RbGe3As3 [Pnma] was studied in r2SCAN, where its max. principal κL (300 K, BTE, r2SCAN) equals 4.52 W/(m K). Within r2SCAN+rVV10, orthorhombic PdS2 is found to have a max. principal κL (300 K, BTE, r2SCAN) of 34.36 W/(m K). Cd2Si2BiAs3 [C2] was studied in r2SCAN, where its max. principal κL (300 K, BTE, r2SCAN) equals 3.98 W/(m K). Sn4Al2O11 [P-1] was studied in r2SCAN+rVV10, where its max. principal κL (300 K, BTE, r2SCAN) equals 16.54 W/(m K). Within r2SCAN+rVV10, CsTeSe3 [P2_1/c] is found to have a max. principal κL (300 K, BTE, r2SCAN) of 0.65 W/(m K). Within r2SCAN, GaCuTeS [Cc] is found to have a max. principal κL (300 K, BTE, r2SCAN) of 8.90 W/(m K). Within r2SCAN+rVV10, SnIn2MgAs4 [I-42m] is found to have a max. principal κL (300 K, BTE, r2SCAN) of 12.69 W/(m K). SiTeS [P-1] (temperature: 300) was studied in r2SCAN+rVV10, where its max. principal κL (300 K, BTE, r2SCAN) equals 7.55 W/(m K), its average lattice thermal conductivity κL at 300 K without isotope scattering (Boltzmann transport equation, r2SCAN) equals 3.29 W/(m K), its τ_4ph⁻¹/τ_tot⁻¹ for heat-carrying modes (r2SCAN-BTE, T = 300 K) equals 22.4 %, its Λ50 at 300 K (phonon BTE, r2SCAN) equals 16.8 nm, its a-axis lattice thermal conductivity at 300 K (r2SCAN, phonon BTE) equals 2.55 W/(m K) and its κph(300 K) parallel to b from the Peierls–Boltzmann equation at the r²SCAN level equals 7.55 W/(m K). Within r2SCAN+rVV10, beta-InSe [P63/mmc] is found to have a max. principal κL (300 K, BTE, r2SCAN) of 12.03 W/(m K). ordered AgGaTe0.5Se1.5 [C2] was studied in r2SCAN+rVV10, where its max. principal κL (300 K, BTE, r2SCAN) equals 0.71 W/(m K). rocksalt SrO [Fm-3m] was studied in r2SCAN, where its max. principal κL (300 K, BTE, r2SCAN) equals 13.44 W/(m K) and its r2SCAN gain in phonon thermal conductivity at 300 K with all elements monoisotopic equals 0.34 %. Within r2SCAN, cubic Zn3N2 is found to have a max. principal κL (300 K, BTE, r2SCAN) of 2.90 W/(m K). Within r2SCAN, Cd4CaO5 [I4/m] is found to have a max. principal κL (300 K, BTE, r2SCAN) of 7.62 W/(m K). ordered CdGe0.5Si0.5As2 [I-4] was studied in r2SCAN, where its max. principal κL (300 K, BTE, r2SCAN) equals 7.21 W/(m K). Within r2SCAN, In2CaO4 [Fd-3m] is found to have a max. principal κL (300 K, BTE, r2SCAN) of 14.71 W/(m K). Within r2SCAN, cubic spinel Ge3N4 is found to have a max. principal κL (300 K, BTE, r2SCAN) of 51.81 W/(m K). TaCu3Te2Se2 [Cmm2] (temperature: 300) was studied in r2SCAN, where its max. principal κL (300 K, BTE, r2SCAN) equals 4.36 W/(m K), its average lattice thermal conductivity κL at 300 K without isotope scattering (Boltzmann transport equation, r2SCAN) equals 4.24 W/(m K), its τ_4ph⁻¹/τ_tot⁻¹ for heat-carrying modes (r2SCAN-BTE, T = 300 K) equals 7.0 %, its Λ50 at 300 K (phonon BTE, r2SCAN) equals 88.7 nm, its a-axis lattice thermal conductivity at 300 K (r2SCAN, phonon BTE) equals 4.36 W/(m K) and its κph(300 K) parallel to b from the Peierls–Boltzmann equation at the r²SCAN level equals 4.22 W/(m K). Within r2SCAN+rVV10, ordered ZnSe0.25S0.75 [R3m] is found to have a max. principal κL (300 K, BTE, r2SCAN) of 19.77 W/(m K). Within r2SCAN, Sc3AlO6 [R-3] is found to have a max. principal κL (300 K, BTE, r2SCAN) of 17.97 W/(m K). InZn2AgSe4 [I-42m] was studied in r2SCAN, where its max. principal κL (300 K, BTE, r2SCAN) equals 2.68 W/(m K). Within r2SCAN, ZnV2O6 [Pbcn] is found to have a max. principal κL (300 K, BTE, r2SCAN) of 4.37 W/(m K). Within r2SCAN, pyrochlore Hf2La2O7 (temperature: 300) is found to have a max. principal κL (300 K, BTE, r2SCAN) of 2.83 W/(m K), an average lattice thermal conductivity κL at 300 K without isotope scattering (Boltzmann transport equation, r2SCAN) of 2.83 W/(m K), a τ_4ph⁻¹/τ_tot⁻¹ for heat-carrying modes (r2SCAN-BTE, T = 300 K) of 13.7 %, a Λ50 at 300 K (phonon BTE, r2SCAN) of 20.1 nm, an a-axis lattice thermal conductivity at 300 K (r2SCAN, phonon BTE) of 2.83 W/(m K) and a κph(300 K) parallel to b from the Peierls–Boltzmann equation at the r²SCAN level of 2.83 W/(m K). Within r2SCAN+rVV10, Te2SO7 [Pmn21] is found to have a max. principal κL (300 K, BTE, r2SCAN) of 2.09 W/(m K). Within r2SCAN+rVV10, AlTe [P63/mmc] is found to have a max. principal κL (300 K, BTE, r2SCAN) of 24.44 W/(m K). AlY3S6 [Cmc2_1] was studied in r2SCAN, where its max. principal κL (300 K, BTE, r2SCAN) equals 3.92 W/(m K). Within r2SCAN, alpha-Ga4GeO8 [C2/m] is found to have a max. principal κL (300 K, BTE, r2SCAN) of 22.55 W/(m K). Sn3SrTe4 [R-3m] (temperature: 300) was studied in r2SCAN+rVV10, where its max. principal κL (300 K, BTE, r2SCAN) equals 1.05 W/(m K), its average lattice thermal conductivity κL at 300 K without isotope scattering (Boltzmann transport equation, r2SCAN) equals 0.99 W/(m K), its τ_4ph⁻¹/τ_tot⁻¹ for heat-carrying modes (r2SCAN-BTE, T = 300 K) equals 26.4 %, its Λ50 at 300 K (phonon BTE, r2SCAN) equals 2.6 nm, its a-axis lattice thermal conductivity at 300 K (r2SCAN, phonon BTE) equals 1.05 W/(m K) and its κph(300 K) parallel to b from the Peierls–Boltzmann equation at the r²SCAN level equals 1.05 W/(m K). CdGeP2 chalcopyrite was studied in r2SCAN, where its max. principal κL (300 K, BTE, r2SCAN) equals 14.11 W/(m K). Within r2SCAN, ZnSc2S4 [Fd-3m] is found to have a max. principal κL (300 K, BTE, r2SCAN) of 8.98 W/(m K). InSbTe3 [P2_1/m] (temperature: 300) was studied in r2SCAN+rVV10 (remark: without scattering by electrons), where its max. principal κL (300 K, BTE, r2SCAN) equals 1.64 W/(m K), its average lattice thermal conductivity κL at 300 K without isotope scattering (Boltzmann transport equation, r2SCAN) equals 1.20 W/(m K), its a-axis lattice thermal conductivity at 300 K (r2SCAN, phonon BTE) equals 1.43 W/(m K), its κph(300 K) parallel to b from the Peierls–Boltzmann equation at the r²SCAN level equals 1.64 W/(m K) and its lattice thermal conductivity κL in the c direction at 300 K from the phonon BTE with the r2SCAN functional equals 0.51 W/(m K). ordered CdSe0.5S0.5 [P3m1] was studied in r2SCAN, where its max. principal κL (300 K, BTE, r2SCAN) equals 8.08 W/(m K). half-Heusler SnNiTh was studied in r2SCAN, where its max. principal κL (300 K, BTE, r2SCAN) equals 6.58 W/(m K) and its r2SCAN gain in phonon thermal conductivity at 300 K with all elements monoisotopic equals 1.45 %.